First-principles data

Compound & Space group & System & Theory & Remark & Thermoelectric power at 300 K and a carrier density of 1e+18 cm⁻³ [μV/K] & Thermoelectric power at 300 K and a carrier density of 1e+19 cm⁻³ [μV/K] & Thermoelectric power at 300 K and a carrier density of 1e+20 cm⁻³ [μV/K] & Thermoelectric power at 300 K and a carrier density of 1e+21 cm⁻³ [μV/K] \\
\hline
orthorhombic Cl3CuRb2 & Pnma & free holes & r²SCAN+SOC & The holes are so heavy that they may hop rather than move in bands, which the calculation assumes & 758 & 560 & 361 & 158 \\
orthorhombic AlB3CaO7 & Cmme & electrons in the conduction band & r²SCAN+SOC & - & -488 & -293 & -122 & -41 \\